When a free pair of neutral gallium and osmium atoms (lowest state found, E_int/V_nn, with V_nn the nuclear repulsion energy) is calculated with scalar-relativistic r²SCAN (remark: not checked against measurements), the screening function at an interatomic distance of 0.8 Å is 0.0109 and the screening function at an interatomic distance of 0.9 Å is 0.00741.